Calculated properties

We ran r2SCAN on Zr2Si on Si(001), with segregated La and found that its interfacial energy is 0.36 J m⁻².
We ran r2SCAN on a Cu2As/SiGe(100) Schottky contact and found that its interfacial energy is 0.09 J m⁻².
When Au2Bi on Si(001) is calculated with r2SCAN, the interfacial energy is 0.44 J m⁻².
When Ir2Si on c-BN(001) is calculated with r2SCAN, the interfacial energy is 3.83 J m⁻².